Computed values

1. CaYLi2Ga2 (space group P-3m1): PET-OMat-S (machine-learned potential) compression modulus 33 GPa